Computed values

Compound & Space group & Theory & Result \\
\hline
CoAu2InBi & P3m1 & SevenNet-l3i5 (machine-learned potential) & second-order elastic constant C44 8.14 GPa; Poisson's ratio (Voigt–Reuss–Hill average) 0.393; longitudinal wave velocity of the polycrystalline aggregate 2.065 km/s; aggregate shear-wave velocity V_S 0.867 km/s; Debye characteristic temperature from elastic data 102.8 K \\
CuAu-ordered Ga2SbAs & - & DFT-LDA & second-order elastic constant C44 45.74 GPa; Poisson's ratio (Voigt–Reuss–Hill average) 0.253; Vickers hardness (empirical model) 5.487 GPa; longitudinal wave velocity of the polycrystalline aggregate 4.462 km/s; aggregate shear-wave velocity V_S 2.566 km/s; Debye characteristic temperature from elastic data 289.1 K \\